First-principles data

Task: estimate the a learned potential, on a structure that it relaxed and DFT didn't result for Ga2Ir7Pr3 (No. 166) (partner: Cu(111), face: (1 1 0)).
Answer: MLIP work of adhesion W_ad with Cu(111) (MLIP-relaxed structure, no DFT relaxation) 3.29 J/m2 and wetting ratio W_ad/2γ with Cu(111) (ML potential at its own optimized geometry, not DFT-optimized) 0.92